First-principles data

TaNi4Cu (space group F-43m), Fe substituting for Ni, 1 in 16
functional: SevenNet-0 (machine-learned potential)
substitution energy E<sub>sub</sub>: 0.36 eV

YRh<sub>7</sub> (space group Fm-3m, #225), Pd at the Rh position (next to 12 Rh), 1 in 28
functional: MACE-MPA-0 (machine-learned potential)
substitution energy E<sub>sub</sub>: 0.16 eV